r2SCAN+rVV10 gives the reaction MoO2Cl2 → MoO2Cl* + Cl* at a full inhibitor layer of trimethoxy(propyl)silane (bound by Si(nPr)(OMe)3 → SiC5H13O2* + CH2O* + ½ H2; 2.0 per nm²) on bare Mo(110) surface (1.54 nm² cell) (remark: not checked against measurements; the inhibitors move aside, over an unknown barrier) a ΔE_r for forming the adsorbed products from the non-interacting reactants of -2.68 eV. B2GP-PLYP-D3(BJ)//ωB97X-D3(BJ) predicts that gaseous Mo(O)H⁻ (quintet, anion of: hydridooxomolybdenum) (remark: the singlet is spin-contaminated, so the true gap may differ much; a ground state's spin is unsure) has a ΔE_elec(singlet − quintet) of 0.32 eV. HSE06 predicts that monoclinic (P21/c) HfO2 with La on 6.25% of the cation sites and Mo on 3.12% of the cation sites (stress-free, one quasi-random Hf29La2MoO64 cell) (remark: not checked against measurements) has an orientationally averaged ε_∞ of 4.32. DD-r2SCAN gives zinc on the lanthanum site (ZnLa) in A-La2O3 (net spin 0 μB at charge -1 and 1 μB at charge -2) (remark: one charge is never the lowest (negative U); one vibration describes it poorly; such values missed their lab check) a Huang–Rhys factor on the q = -1 potential energy surface, starting from the q = -2 structure of 53, a ħω_eff, charge state q = -1, along the -1/-2 configuration coordinate of 29 meV and a ħω_eff, charge state q = -2, along the -1/-2 configuration coordinate of 19 meV. PBEsol + Boltzmann transport with a constant mean free path gives Y3Ni4B4C3 (I4/mmm) (r2SCAN structure) (remark: the same calculation in r2SCAN missed its lab check) an apparent Hall density at T = 295 K based on the magnitude of the average R_H of 1.12 ×10²² cm⁻³ and a Hall mobility at 295 K normalized to a 1 nm mean free path of 2.81 cm²/(V s). r2SCAN predicts that the Σ5 (310)[001] symmetric tilt grain boundary in rutile TiO2 (remark: not checked against measurements; may depend on the cell's size) has an interfacial energy of the grain boundary of 0.984 J m-2 and a grain-boundary free volume per unit area of 0.21 Å. transition-state theory on r2SCAN+rVV10 predicts that the reaction O-H* + TiCl4 → O-TiCl3* + HCl (first ligand exchange) on hydroxylated (0001) surface of α-Al2O3 with a bridging OH density of 15.3 nm⁻² (1.37 nm² cell) (remark: this method missed its lab check on barriers; the products lie above the transition state) has a log10 k (s⁻¹) for barrier crossing starting from an intermediate, 100 °C of 5.8, a log10 k (s⁻¹) for barrier crossing starting from an intermediate, 200 °C of 7.4, a log10 k (s⁻¹) for barrier crossing starting from an intermediate, 300 °C of 8.4 and a log10 k (s⁻¹) for barrier crossing starting from an intermediate, 400 °C of 9.2. LAK on r2SCAN geometries gives an O atom (bonded to 4 Ga; 2.87 Å from the defect) at an O vacancy holding one H (charge +1; as H on metal; the missing O was bonded to 3 Ga; nearest metals Ga at 1.7 Å, Ga at 1.9 Å, Ga at 2.5 Å, Ga at 3.1 Å and Ga at 3.5 Å) in a-Ga2O3 (remark: such values missed their lab check; a learned potential made the glass) a ¹⁷O quadrupole coupling C_Q (eQV_zz/h) of -1.75 MHz.